We ran DFT (LDA) on In4Te2SeS (space group Pm) and found that its effective mass of electrons is 0.22 m₀.
We ran GFN1-xTB (tight binding) on willemite-II silicon nitride (space group I-43d) ([001] axis strained uniaxially by +1.6%) and found that its effective mass of electrons is 0.76 m₀. Measurements on Si3N4 (amorphous) find an electron mass of 0.5 m_e (film, approximate value).